Computed values

compound & space group & case & theory & remark & result \\
\hline
HgCN2 & P21/c & +3% biaxial strain in the (010) plane, other dimensions held & rVV10 & - & lowest optical phonon at the zone centre (negative if imaginary) 30.43 cm⁻¹ \\
IrNi & P4/mmm & - & HSE06 & doubtful: it includes the strain energy of another functional's geometry & formation energy 0.2 eV per atom \\